rev-vdW-DF2 on r²SCAN+rVV10 geometries predicts that one CO molecule in ordinary-density a-SiO2 constructed with a bond-switching algorithm (site of lowest insertion energy in one supercell, nearest atom of the unperturbed glass 3.03 Å from its center, tightest contact O–O 2.96 Å) (remark: not checked against measurements; the glass is a bond-switching model) has a binding energy of the dissolved species in the host (free gas as zero, negative if bound) of -0.25 eV.
r²SCAN+rVV10 on rev-vdW-DF2 geometries gives an ordered monolayer of the thiol C12H10S (R-SH → RS* + ½ H2, R = biphenyl-4-yl) on (111) face of bare platinum (packing density 4.28 molecules/nm², 2 per supercell) (remark: this kind of calculation missed its lab check; such changes were mostly too negative) a work function shift relative to the uncoated surface of -2.27 eV.
HSE06//r²SCAN+rVV10 gives chlorine-modified β-Si3N4(10-10), obtained from the clean surface by replacing 2.3 N/nm² with 3 Cl apiece (surface area of 1.32 nm² per cell) (remark: a rebuilt layer, which a real surface needn't reach) a vacuum level shift relative to the unmodified surface, referenced to the electrostatic potential deep in the slab of 0.15 eV.
r²SCAN+rVV10 predicts that polar orthorhombic (Pca21) Hf0.5Zr0.5O2 with Y on 12.5% of the cation sites and compensating vacancies on 3.12% of the O sites (stress-free, one quasi-random Hf14Zr14Y4O62 cell) has a mean Bader charge on Y atoms of 2.25 e, a mean Bader charge on Hf atoms of 2.72 e, a mean Bader charge on Zr atoms of 2.68 e and a mean Bader charge on O atoms of -1.37 e.
transition-state theory on rev-vdW-DF2//r²SCAN+rVV10 predicts that the etch step *HfCl + HCl(g) → *HfCl-Cl + H (on 1 O) (HCl splitting its H-Cl bond; once the site has reacted with 1 HCl) on bare monoclinic HfO2(001) (1.06 nm² cell) (remark: not checked against measurements; the surface is metastable, as it has a lower form) has a log10 r (r in s⁻¹ per free site) from the gas phase at 1 Torr, 25 °C of 4.4, a log10 r (r in s⁻¹ per free site) from the gas phase at 1 Torr, 250 °C of 3.5, a log10 r (r in s⁻¹ per free site) from the gas phase at 1 Torr, 600 °C of 3.1, a log10(k/s⁻¹) from the adsorbed state at 25 °C of 11.0 and a log10(k/s⁻¹) from the adsorbed state at 250 °C of 11.3.
scalar-relativistic CCSD(T) gives the hydrogen–zinc neutral-atom pair in isolation (most stable electronic state found, E = 0 for the dissociated atoms) (remark: not checked against measurements) an E_int at R = 0.05 Å of 5920.6 eV, an E_int at R = 0.07 Å of 3725.2 eV, an E_int at R = 0.1 Å of 2193.5 eV, an E_int at R = 0.125 Å of 1540.0 eV, an E_int at R = 0.15 Å of 1132.4 eV and an E_int at R = 0.2 Å of 660.0 eV.
r²SCAN+rVV10 gives strontium-doped ZrO2 in the polar Pca2_1 phase, Sr on 3.12% of cation sites with compensating V_O on 1.56% of O sites (coherently strained (111) film, +3% biaxial, disorder represented by one Zr31SrO63 quasirandom cell, single ferroelectric domain, 1-axis long, 3-axis parallel to the fluorite-referenced polarization) (remark: not checked against measurements) a d33,f (clamped film, out-of-plane) of 10.04 pm/V.
r²SCAN+rVV10 predicts that the RuAl(110) surface carrying 12.0 adsorbed oxygen atoms per nm², with no adsorbates beforehand (surface area of 1.00 nm² per cell) (remark: a rebuilt layer, which a real surface needn't reach; r2SCAN+rVV10's magnetism here may be an artefact; this coverage is unstable against its neighbours, or a lower structure was missed) has a mean net atomic charge (Bader) before modification, surface Ru that gains 1 added O neighbors of -1.88 e, a mean net atomic charge (Bader) after modification, surface Ru with 1 added O neighbours of -0.58 e, an average initial length of the Ru–Al back bonds left unbroken by the modification, for surface Ru atoms that bond to 1 added O of 2.574 angstrom and an average backbond length to Al after the modification for surface Ru bound to 1 of the added O (intact backbonds only) of 2.706 angstrom.
HSE06 on r²SCAN geometries predicts that an O atom (bonded to 1 In and 3 Zn; 3.11 Å from the defect) at an O vacancy holding one H (charge -1; as H on metal; the missing O was bonded to 1 In, 1 Ga and 2 Zn; nearest metals Zn at 2.0 Å, In at 2.1 Å, Zn at 2.3 Å, Ga at 2.4 Å and Zn at 2.9 Å) in amorphous In-Ga-Zn-O (In:Ga:Zn = 5:1:6) (remark: such values missed their lab check; a learned potential made the glass; it may ionize in a larger cell; metals trap two of the electrons, and in HSE06 such forms are almost never as stable as charge +1) has a ¹⁷O quadrupole coupling constant (C_Q) of 2.44 MHz.
LC-ωPBE-D3(BJ)/SMD//B3LYP-D4 predicts that the aqueous cleavage of the Ge-F bond of [GeF5-F]²⁻ by OH⁻ (microsolvated by 3 additional H2O, c(etchant) = 1 mol/L, dissociative path) (remark: this method missed its lab check; continuum solvation is poor at so high a charge; rough, as its top isn't a saddle) has a ΔG‡ at 25 °C (maximum rise in G from the reactants or any prior minimum) of 145.8 kJ mol⁻¹ and a log₁₀(k_TST/s⁻¹) per bond (25 °C, [etchant] = 1 M) of -12.8.
harmonic transition-state theory on rev-vdW-DF2 predicts that CHNH* -> CNH* + H* on IrSi(011) with Si termination, in the b < a < c setting (remark: this method missed its lab check on barriers) has a log10 of the forward rate constant in s⁻¹ at 200 °C of 2.1, a log10 of the forward rate constant in s⁻¹ at 300 °C of 4.1, a log10 of the forward rate constant in s⁻¹ at 400 °C of 5.5 and a log10 of the reverse rate constant in s⁻¹ at 300 °C, per site at unit coverages of 6.9.
r²SCAN+rVV10 gives the reaction B (adatom) + Si (top layer) → B (top layer) + Si (adatom) (an adatom's exchange into the top layer) on clean (2×1)-reconstructed Si0.5Ge0.5(001) under −2.0% epitaxial strain, matched to Si (A = 2.36 nm² per surface cell) (remark: not checked against measurements; one random arrangement of the alloy) an activation energy Ea of 0.93 eV and a reverse activation energy of 1.29 eV.
DFT-LDA gives P42/nmc-phase Hf0.5Zr0.5O2 whose cation sites are 3.12% Sr and whose O sites are 1.56% vacant, the vacancies compensating the dopant (Zr16Hf15SrO63 SQS supercell, one configuration, matched to the polar phase's (001) plane at +1% biaxial strain, own lowest-energy orientation) (remark: not checked against measurements; the tetragonal cell is distorted, and is tetragonal only on average) an average high-frequency dielectric constant ε∞ of 5.21.
DFT (PBEsol) predicts that Sc-doped polar orthorhombic (Pca2_1) Hf0.5Zr0.5O2 with Sc on 6.25% of cation sites, compensating vacancies on 1.56% and uncompensated vacancies on 3.12% of the O sites (zero stress, one Hf15Zr15Sc2O61 special quasirandom structure (SQS)) (remark: not checked against measurements) has a bulk modulus (Voigt–Reuss–Hill average) of 202 GPa and a modulus of rigidity (Hill average) of 98 GPa.
DFT-LDA predicts that perovskite-phase SrHfO3 (coherently strained (111) film, biaxial ε∥ = +2%, P21/c symmetry, referred to pseudocubic axes with c ≥ b ≥ a) (remark: the same calculation in r2SCAN+rVV10 missed its lab check; r2SCAN+rVV10 missed a lab check of how strain shifts anatase's soft mode) has a soft phonon frequency for polarization along a of 181 cm-1, a soft-mode frequency along the b axis of 181 cm-1, a soft-mode frequency (E ∥ c) of 118 cm-1, a relative weight of the soft mode in the phonon part of the permittivity (E ∥ a) of 0.14, a soft-mode share of the b-axis lattice permittivity of 0.14 and a soft-mode fraction of the ionic dielectric constant along c of 0.24.
ωB97X-D3(BJ) gives gaseous GaHI2⁺ (doublet, cation of: hydridodiiodogallium) a d(Ga–H) of 1.525 angstrom, a r(Ga-I) (center to ligand) of 2.482 angstrom, a H–Ga–I interatomic angle of 139 degrees and a bond angle ∠(I–Ga–I) of 82 degrees.
RPBE gives a single Cu adatom on one layer of pseudomorphic Rh on Cu(111) (remark: not checked against measurements; the program warned about an electronic state; the added element's arrangement is assumed) an Ed (hopping, easiest direction) of 0.078 eV.
transition-state theory on r²SCAN+rVV10 predicts that the reaction AsH2C(CH3)3(g) → AsHC(CH3)3* + H* (dissociative adsorption; AsHC(CH3)3 goes to the Si atom and H to the Ge atom) at the two atoms of one dimer (bare Si and bare Ge) on unpassivated, adsorbate-free Si(001) surface, 2×1 (A = 2.36 nm² per surface cell) (remark: this method missed its lab check on barriers) has a log10(k/s⁻¹) from the adsorbed state at 400 °C of 8.0, a log10(k/s⁻¹) from the adsorbed state at 600 °C of 9.1, a log10(k/s⁻¹) from the adsorbed state at 800 °C of 9.8 and a log10(k/s⁻¹) from the adsorbed state at 1000 °C of 10.3.
DFT (r2SCAN) gives the Pd_{i} defect in zinc-blende silicon carbide a Bader charge on Pd for defect charge state q = +2 of -0.53 e, a Bader charge on Pd for defect charge state q = +1 of -0.55 e and a Bader charge on Pd for defect charge state q = 0 of -0.59 e.
HSE06-D3(BJ)//r²SCAN+rVV10 predicts that the reaction Si2H6(g) + H* → Si2H5* + H2(g) (exchange with a surface group; the molecule's Si atom gives one of its own H atoms to the leaving group, and takes the surface's) at a surface Si atom at a step's edge on hydrogen-passivated silicon (001) 2×1 surface having SB steps without rebonded edge atoms (A = 4.73 nm² per surface cell) (remark: not checked against measurements) has a forward reaction barrier from the adsorbed state of 2.13 eV, an energy of the transition state above the separated reactants of 1.68 eV, an energy barrier of the reverse surface reaction, from adsorbed products of 2.06 eV and a ΔE‡_overall, largest rise from any state to a subsequent one, desorption step included of 2.13 eV.
DFT (PBEsol) gives the band of the Al-N stretch of NH3 bonded to Al (mixed with the motion of the slab's own bonds; wag of NH2 bonded to Al; 4 modes per cell) on AlN(0001), with NH2 on three in four of the top Al atoms and NH3 on the rest (1.0 nm² cell) (remark: the slab has an unscreened polarization field) a d_avg of the bonds involved in the stretching mode of 1.931 angstrom.
harmonic transition-state theory on RPBE//rev-vdW-DF2 gives surface decomposition of WOCl* to WO* + Cl* on the Si termination of tetragonal-phase WSi2(112) a log10 of the forward rate constant in s⁻¹ at 200 °C of 6.6, a log10 of the forward rate constant in s⁻¹ at 300 °C of 7.6, a log10 of the forward rate constant in s⁻¹ at 400 °C of 8.3 and a log10 of the reverse rate constant in s⁻¹ at 300 °C, per site at unit coverages of 5.6.
r²SCAN+rVV10//rev-vdW-DF2 predicts that Pt5P2 (C2/c) (remark: not checked against measurements) has a harmonic formation enthalpy at 298 K relative to solid Pt and black P of -0.433 eV/atom.
DFT (r2SCAN) gives an Ir atom dissolved interstitially in amorphous Ti37Al27C36 (largest-void insertion with ionic relaxation, mean of the per-site values) (remark: a learned potential made the glass) a magnetic moment of Ir at rest of 0.0 μ_B and an equilibrium distance between Ir and the closest atom of 2.16 angstrom.